{"compound": "CuGaSi", "space_group": "#131", "method": "PBE", "volumetric mass density [g/cm^3]": 5.437, "average nearest-neighbor distance [Å]": 2.521}
{"compound": "TiZr₃O₈", "space_group": "#115", "method": "PBEsol", "volumetric mass density [g/cm^3]": 5.781, "average nearest-neighbor distance [Å]": 2.031, "unit-cell edge length a [Å]": 3.537, "length of lattice vector c [Å]": 10.32, "mean Ti-site bond distance (CN = 4) [Å]": 1.987}
{"compound": "Sn2Te3Se", "space_group": "R-3m", "method": "r2SCAN", "volumetric mass density [g/cm^3]": 5.979, "average nearest-neighbor distance [Å]": 2.874, "unit-cell edge length a [Å]": 8.077, "length of lattice vector c [Å]": 20.62, "mean Te-site bond distance (CN = 3) [Å]": 2.955}
{"compound": "AlGa₂P₃", "space_group": "#44", "method": "PBEsol", "volumetric mass density [g/cm^3]": 3.550, "average nearest-neighbor distance [Å]": 2.357, "unit-cell edge length a [Å]": 3.853, "b [Å]": 11.56, "length of lattice vector c [Å]": 5.448, "mean Al-site bond distance (CN = 4) [Å]": 2.364}